Computed values

crystal; system; method; remark; result
wet-etch step in which H3PO4 in water breaks the B-O bond of the B2O3 cluster model B(OH)2-OB(OH)2; 3 further explicit waters, etchant at 1 mol/L, associative path; PBE0-D3(BJ)/SMD//B3LYP-D4; this method missed its lab check; Gibbs energy of the first intermediate relative to the separated reactants (adduct, 25 °C) 31.0 kJ/mol
W–O bond-breaking reaction in the etching of WO3 by aqueous HF2⁻ with NH4⁺, modeled by the WO2(OH)-OWO2OH cluster; 3 further explicit waters, etchant at 1 mol/L, its parts already together, a path on which the metal first binds the new group; ωB97M-V/SMD//B3LYP-D4; "this method missed its lab check; includes the metal's uptake of water; the metal may hold too few waters; forms with a further bridge, which can be much lower, were left out"; "Gibbs energy of the first intermediate relative to the separated reactants (with the bond whole and a new group other than water on the metal, 25 °C) -72.9 kJ/mol; Gibbs energy of the second transition state relative to the separated reactants (W-F forms and H transfer, 25 °C) -48.3 kJ/mol; Gibbs energy of the second intermediate relative to the separated reactants (with the bond whole and a new group other than water on the metal, 25 °C) -106.6 kJ/mol; Gibbs energy of the product complex relative to the separated reactants (25 °C) -71.3 kJ/mol"
the aqueous cleavage of the Si-O bond of Si(OH)F2-OSiH3 (a cluster model of SiO2) by H2F3⁻; 3 further explicit waters, etchant at 1 mol/L, associative path; ωB97M-V/SMD//B3LYP-D4; this method missed its lab check; Gibbs energy of the first intermediate relative to the separated reactants (adduct, 25 °C) -4.4 kJ/mol